Calculated properties

gas-phase reaction ZnMe(acac) → Zn(acac) + Me, acac: acetylacetonato by a collision-limit estimate on CCSD(T)//PBE0-D3(BJ) (remark: not checked against measurements) → log10 of an upper bound on the high-pressure rate constant in s⁻¹ at 200 °C -17.3, log10 of an upper bound on the high-pressure rate constant in s⁻¹ at 300 °C -11.1, log10 of an upper bound on the high-pressure rate constant in s⁻¹ at 400 °C -6.8
complex of one oxygen vacancy and 2 hydrogen atoms near the m-HfO₂(001)/a-SiO₂ interface, located in the monoclinic-phase HfO₂, 0.5 Å off interface #2 by HSE06 hybrid DFT (remark: one site in one model; includes a wider rearrangement of the stack; a nearby site is lower; a lower state of another sort isn't counted; not checked against measurements) → Eb relative to 2 free H atoms (positive if bound), at fixed charge q = +2 5.89 eV, binding energy (positive if bound) relative to 2 free H atoms (Fermi level at mid-gap of monoclinic HfO2) 5.89 eV